With PET-OMat-S (machine-learned potential), we obtain for ordered NiGe0.25Si0.75 in Pm (remark: without LO-TO splitting) a highest phonon wavenumber at q = 0 (without LO–TO splitting) of 392 cm⁻¹.
Calculations on KCd4La in F-43m with PET-MAD-S 1.6 (machine-learned potential) (remark: without LO-TO splitting) yield a highest phonon wavenumber at q = 0 (without LO–TO splitting) of 149 cm⁻¹.
Calculations on cubic NaTaO3 (under biaxial strain of +3% in the (001) plane, other dimensions fixed) with DFT-LDA (remark: without LO-TO splitting) yield a highest phonon wavenumber at q = 0 (without LO–TO splitting) of 579 cm⁻¹.
Calculations on CuAlTe2 in P3m1 (under biaxial strain of -3% in the (0001) plane, other dimensions fixed) with PET-OMAD-S (machine-learned potential) (remark: without LO-TO splitting) yield a highest phonon wavenumber at q = 0 (without LO–TO splitting) of 386 cm⁻¹.
With SevenNet-l3i5 (machine-learned potential), we obtain for Pd3PtGe2V2 in Pm (remark: without LO-TO splitting) a highest phonon wavenumber at q = 0 (without LO–TO splitting) of 228 cm⁻¹.
Calculations on hcp Au with GGA-PBEsol (remark: without LO-TO splitting) yield a highest phonon wavenumber at q = 0 (without LO–TO splitting) of 147 cm⁻¹.
Calculations on Zn2CdSnO4 in P4mm with MACE-MPA-0 (machine-learned potential) (remark: without LO-TO splitting) yield a highest phonon wavenumber at q = 0 (without LO–TO splitting) of 528 cm⁻¹.
Calculations on GeS2 in P42/nmc (-4.5% biaxial strain parallel to (001)) with PBE+D3(BJ) (remark: without LO-TO splitting) yield a highest phonon wavenumber at q = 0 (without LO–TO splitting) of 482 cm⁻¹.